crystal & symmetry & system & theory & remark & result & experiment \\
\hline
fergusonite yttrium tantalate & C2/c, No. 15 & - & r²SCAN & - & highest Γ-point phonon frequency of the simulation cell 820.5 cm-1 & - \\
CaCuP & P6$_3$/mmc, No. 194 & $\mathrm{S_{P}}$, 1 of 8 replaced & r²SCAN & doubtful & DOS near E$_F$ (about ±0.4 eV) 0.214 states/eV per atom & - \\
(100) Sc$_2$S$_2$Se surface & I$\bar{4}$m2, No. 119 & 5.7 Å thick film & HSE06+D3(BJ) & doubtful: the run may have ended in a false, metastable or unconverged electronic or spin state & ionization potential (IP) 5.39 eV & - \\
(101) Cu$_2$TlS$_2$ surface & I4/mmm, No. 139 & 3.6 Å thick film & r²SCAN & doubtful: it includes the strain energy of another functional's geometry & surface energy per unit area 0.39 J/m² & - \\
ZrPI & P3m1, No. 156 & two-dimensional crystal, 1L nanosheet & AM05 & - & conduction-band effective mass 0.58 mₑ & - \\
K$_2$NaLiAu$_4$S$_4$ & Imm2, No. 44 & - & GGA-PBE & doubtful: the cell and its end members may not have kept one structure & energy of mixing ΔE$_{mix}$ (reference states: KNaAu$_2$S$_2$ and KLiAu$_2$S$_2$, both in space group Amm2) -2.414 meV atom⁻¹ & - \\
ordered AlSe$_{0.5}$S$_{0.5}$ & - & two-dimensional crystal & GGA-PBEsol & - & electron affinity (EA) 4.07 eV & - \\
CoCu$_4$ & - & film, in (100) orientation,, around 7 Å thick, {211} surface in the parent cubic setting, substitutional Al on the outermost Cu sites & GGA-PBEsol & - & DOS near E$_F$ (about ±0.2 eV) 0.571 states/eV per atom; spin polarisation of the electronic states near the Fermi level -31.52 %; largest atomic spin magnetic moment 1.233 μ_B & - \\
(11$\bar{2}$0) 2H-zinc(II) selenide surface & - & 8.1 Å thick film & r2SCAN+D4 & - & electron affinity (EA) 3.45 eV & ZnSe (F-43m): electron affinity = 4.09 eV (300 K) \\
(111) AuGa$_2$ surface & Fm$\bar{3}$m, No. 225 & 3.5 Å thick film & PBEsol+D3 & - & DOS near E$_F$ (about ±0.2 eV) 0.372 states/eV per atom & - \\
(11$\bar{2}$0) ordered AlAs$_{0.5}$Sb$_{0.5}$ surface & P3m1, No. 156 & 6.3 Å thick film & PET-MAD-S 1.6 (machine-learned potential) & - & surface energy per unit area 0.63 J/m² & - \\
Ti$_2$WMoSi$_4$ & Pmm2, No. 25 & neutral $\mathrm{W_{Ti}}$ (next to 4 Mo, 6 Si and 2 Ti), 32-atom simulation cell, with respect to the elemental phases & PET-MAD-S 1.6 (machine-learned potential) & - & formation enthalpy 1.19 eV & - \\
WMoS$_3$Se & Cm, No. 8 & two-dimensional crystal, 1L nanosheet & rev-vdW-DF2 & doubtful & ionization potential (IP) 6.08 eV & - \\
B1 cadmium(II) oxide & - & $\mathrm{In_{Cd}}$, with 25% indium & WC & - & DOS near E$_F$ (about ±0.4 eV) 0.124 states/eV per atom & - \\
Nb$_3$W$_3$C$_5$ & Cm, No. 8 & - & GGA-PBEsol & doubtful: it includes the strain energy of another functional's geometry & formation energy from the elements -0.30 eV atom⁻¹ & - \\
Cd2SSe & P1 & P substituting for S (site 1 of 3), 1 in 6 & GGA-PBEsol & - & ΔE$_{sub}$ 2.20 eV & - \\